First-principles data

CuIn2PS2 (space group I-4m2), C on P's site, in the growth that favours it most by r2SCAN with HSE06 band edges -> defect formation energy at the valence band maximum (q = 0) 2.60 eV, defect formation energy at the valence band maximum (q = -1) 2.65 eV
Gd₂Si₂O₇ (space group P2₁/c) by DFT-r2SCAN -> energy above hull (E_hull) 12 meV atom⁻¹, cohesion energy 6.82 eV per atom, theoretical density 6.14 g/cm³ [experiment: Gd2Si2O7 (type E (orthorhombic), Pna21): density 5.51 g/cm³ (powder, X-ray density)]
diamond cubic Si, germanium–nickel complex (Ge_{Si}–Niᵢ) by DFT-HSE06 (remark: Ge_Si–Ni_i(+1) is lower with its parts further apart) -> E_b (positive if bound) for Fermi level at the valence band maximum -0.07 eV
orthorhombic CsCaI₃, (010) surface plane, half a plane of CsI termination above I, from the bulk band edges by r2SCAN+rVV10 -> E_vac − E_CBM 1.54 eV
AgC₂N₃ (space group P3₁21), (101̄0) surface plane, N termination above C, half a plane of C₂N₂, N, Ag and N by r2SCAN+rVV10 -> displacement of surface nitrogen atoms away from the middle of the slab -0.02 angstrom
Sb2O3 (space group Pccn), (110) surface, ending in Sb over O by DFT-r2SCAN -> isotropic surface stress f (tensile positive) 0.0 N/m
ZrNBr (space group R3̄m), carbon on the nitrogen site (C_{N}), at the allowed chemical potentials that minimize its formation energy by r2SCAN+rVV10 with HSE06 band edges (remark: further charges may be stable) -> formation energy ΔE_f with the Fermi level at the center of the bandgap 1.66 eV
Y₄N₂Te₂Se (space group C2/m), (010) surface plane, Y₄N₂Te₂Se termination above Y₄N₂Te₂Se, from the bulk band edges by DFT-r2SCAN -> ionisation energy 3.94 eV
TeO₂ (space group C2/c), tin on the tellurium site (Sn_{Te}) by DD-RSH-CAM (remark: further charges may be stable) -> transition level ε(0/-) measured from the VBM 2.47 eV, transition level ε(0/-) measured down from the CBM 2.22 eV, transition level ε(-/2-) measured from the VBM 3.17 eV, transition level ε(-/2-) measured down from the CBM 1.52 eV
Mg₃VCl₈ (space group R3̄m) by r2SCAN+U+rVV10 -> energy above hull (E_hull) 0.0 meV atom⁻¹, theoretical density 2.56 g/cm³
ZrMo₂O₈ (space group C2/m), chlorine on the oxygen site (Cl_{O}), 4i site at (0.39, 0, 0.63) by r2SCAN+rVV10 with HSE06 band edges -> transition level ε(+/0) measured from the VBM 3.38 eV, transition level ε(+/0) measured down from the CBM 0.91 eV
Ag₂CdSiSe₂S₂ (space group C2), (100) surface plane, half a plane of Ag termination above Se, from the bulk band edges by DFT-HSE06 -> E_vac − E_CBM 3.80 eV